formula; space group; case; method; result
NaBa4Al2B8O18Br3; P42nm; -; r2SCAN0; static relative permittivity 7.3
intermetallic Co₇Pt; Fm3̄m, cubic; -; r2SCAN; atomic volume 11.6 A^3/atom
intermetallic YPt₂Au₃; Imm2, orthorhombic; start: r²SCAN; G0W0 from r2SCAN; "G0W0 quasiparticle weight at the Fermi level (r2SCAN starting point) 0.74; G0W0 band narrowing at the Fermi level (r2SCAN starting point) 5 %; width of the occupied bands in r²SCAN-based single-shot GW 9.60 eV"
Ni₅InAs (nickel indium arsenide); P4/mmm, tetragonal; -; r2SCAN; magnetic moment 0.00 Bohr magnetons per atom
Ge₂WO₅; P2₁/c, monoclinic; wavelength: 248, thickness: 2000, diameter: 50, bias: 3, gap: HSE06, bands: semilocal; a photodiode's simulation (drift-diffusion, with HSE06's gap and AMSET on r2SCAN's bands); "PD bandwidth 0.15 GHz; QE at 248 nm 100 %; product of 3 dB bandwidth and QE 0.15 GHz; photodiode saturation current density 9.9 A/cm²"
intermetallic Pd₄ZnAl₃; R3, rhombohedral; -; r2SCAN; intrinsic resistivity at 300 K 14.0 μΩ cm
Lu₂UO₆ (lutetium uranium oxide); Immm, orthorhombic; -; TASK; calculated direct–fundamental bandgap difference (TASK) 0.09 eV
Cu2MgSiTe4; I-42m; (101) surface; r2SCAN; γ_surf 0.41 J/m²